Q: What does PBE give for CaTiSiO5 (C2/c)?
A: The crystallographic density Dx is 3.43 g cm⁻³, the E_hull (compound itself excluded from the hull) is -8 meV/atom and the cohesion energy is 6.46 eV per atom.
In experiments on it, the density is 3.5 g/cm³ (titanite).

Task: estimate the r²SCAN+rVV10 result for Cl2Hg7O6 (P-1, No. 2).
Answer: crystallographic density Dx 9.45 g cm⁻³, E_hull (compound itself excluded from the hull) 34 meV/atom and cohesion energy 2.17 eV per atom

Q: What does r²SCAN give for BN2Na2Rb (I4/mmm, No. 139)?
A: The crystallographic density Dx is 3.00 g cm⁻³, the E_hull (compound itself excluded from the hull) is -47 meV/atom and the cohesion energy is 3.76 eV per atom.

Task: estimate the r²SCAN result for Co6NiRh (Fm-3m, No. 225).
Answer: crystallographic density Dx 9.43 g cm⁻³, E_hull (compound itself excluded from the hull) 29 meV/atom, cohesion energy 4.79 eV per atom and DOS(EF) 0.67 per eV per atom

Task: estimate the r²SCAN result for Ag7Ca2 (Cmcm, No. 63).
Answer: crystallographic density Dx 7.53 g cm⁻³, E_hull (compound itself excluded from the hull) -23 meV/atom, cohesion energy 2.91 eV per atom and DOS(EF) 0.34 per eV per atom

Q: What does r²SCAN give for Al2CrSe4 (P4_2/mnm, No. 136)?
A: The crystallographic density Dx is 3.84 g cm⁻³, the E_hull (compound itself excluded from the hull) is 63 meV/atom and the cohesion energy is 3.84 eV per atom.

Task: estimate the r²SCAN+rVV10 result for O4PoPt (C2/m, No. 12).
Answer: crystallographic density Dx 9.17 g cm⁻³, E_hull (compound itself excluded from the hull) 155 meV/atom and cohesion energy 4.09 eV per atom

Q: What does PBE give for O3PbS (P2_1/m, No. 11)?
A: The crystallographic density Dx is 6.16 g cm⁻³, the E_hull (compound itself excluded from the hull) is 84 meV/atom and the cohesion energy is 4.34 eV per atom.
Measurements on it find a density of 6.44 g/cm³ (scotlandite, monoclinic, calculated from X-ray cell).

Task: estimate the r²SCAN result for CoNi4O8P (I-4m2, No. 119).
Answer: crystallographic density Dx 5.56 g cm⁻³ and cohesion energy 5.00 eV per atom

Task: estimate the r²SCAN result for K2La2MnTe5 (Cm).
Answer: crystallographic density Dx 4.67 g cm⁻³, E_hull (compound itself excluded from the hull) 45 meV/atom and cohesion energy 3.90 eV per atom

Task: estimate the r²SCAN+D3 result for AgTe2Y (R3m, No. 160).
Answer: crystallographic density Dx 5.93 g cm⁻³ and E_hull (compound itself excluded from the hull) 24 meV/atom
Experimentally, AgTe2Y (trigonal, CuScS2 type, P3m1) has a density of 6.6 g/cm³ (X-ray).

Q: What does PBE give for Li3Ni2Si3 (Pn-3m, No. 224)?
A: The crystallographic density Dx is 4.01 g cm⁻³, the E_hull (compound itself excluded from the hull) is 27 meV/atom, the cohesion energy is 3.86 eV per atom and the DOS(EF) is 0.32 per eV per atom.